First-principles data

B3LYP-D4/C-PCM gives the third intermediate in the aqueous oxidation of the In-P bond of In(OH)2(H2O)-PH2 (a cluster model of InP) by H2O2 with H3O⁺ (3 further explicit waters, etchant at 1 mol/L, its parts already together, multistep oxidation; at this point: with the bond whole and a new group other than water on the metal after the oxidant has split) an In–P(leaving group) distance of 2.632 Å.
B3LYP-D4/C-PCM gives the transition state of the first step in aqueous-phase In-P cleavage of the InP model compound In(OH)$_2$(H$_2$O)-PH$_2$ by H2O (1 further explicit water, in pure water, hydrolysis; at this point: 3 H transfers) an In–P(leaving group) distance of 2.544 Å and an imaginary-mode frequency ν$_i$ (magnitude) of 1152 cm⁻¹.
B3LYP-D4/C-PCM predicts that the third transition state in the aqueous oxidation of the In-P bond of In(OH)2(H2O)-PH2 (a cluster model of InP) by H2O2 (3 further explicit waters, etchant at 1 mol/L, multistep oxidation; at this point: In-O forms) has an In–P(leaving group) distance of 2.534 Å, an imaginary-mode frequency ν$_i$ (magnitude) of 65 cm⁻¹, a length of the partially formed In-O bond of 3.051 Å and an attack angle relative to the bond to the leaving group of 86 °.